DFT results

## Mg2Ga2Se4S (P-3m1)
r2SCAN+rVV10 results
electron effective mass in the ab plane: 0.15 m0
electron mass parallel to the c-axis: 0.29 m0

## HgCdO2 (C2/m)
r2SCAN results
effective electron mass at 19° to the ab-plane normal: 0.25 m0
m_e* along b: 0.42 m0
electron effective mass at 19° from the a axis: 0.58 m0

## LiIO3 (P42/n)
r2SCAN results
electron effective mass in the ab plane: 5.2 m0
electron mass parallel to the c-axis: 1.2 m0

## MgV5O10 (P1)
r2SCAN+U results
effective electron mass at 10° to the [1−10] direction: 2.1 m0
m_e* (17° from [001]): 4.6 m0
effective electron mass at 21° to the [110] direction: 42 m0

## C16H14BN6Tl (P21)
r2SCAN+rVV10 results
m_e* along b: 1.8 m0
electron mass parallel to the c-axis: 3.1 m0

## CsRb2SrCl5 (Immm)
r2SCAN+rVV10 results
electron effective mass along a: 0.46 m0
electron mass parallel to the c-axis: 0.47 m0
m_e* along b: 0.50 m0

## C15H10F2O (P-1)
r2SCAN+rVV10 results
effective electron mass along a direction 4° from [010]: 1.7 m0
effective electron mass at 30° to the [101] direction: 5.8 m0
effective electron mass at 15° to the [10−1] direction: 9.6 m0

## Ca2GaIrO6 (P2_1/c)
r2SCAN results
effective electron mass at 13° to the a* axis: 3.9 m0
m_e* (13° from [001]): 9.8 m0
m_e* along b: 47 m0

## Mn3V2Si3O12 (P-1)
r2SCAN+U results
effective electron mass at 5° to the [110] direction: 7.5 m0
effective electron mass at 6° to the [101] direction: 30 m0
effective electron mass at 3° to the [011] direction: 34 m0

## Na3Pm2(BO3)3 (Amm2)
r2SCAN results
electron effective mass along a: 0.52 m0
electron mass parallel to the c-axis: 0.53 m0
m_e* along b: 0.64 m0

## BaSr2F7 (C2/m)
r2SCAN results
m_e* along b: 20 m0
electron effective mass at 2° from the a axis: 33 m0

## SrMoO4 (C2/m)
r2SCAN results
m_e* along b: 2.0 m0
electron effective mass along [10−1]: 2.3 m0
effective electron mass at 21° to the [101] direction: 2.6 m0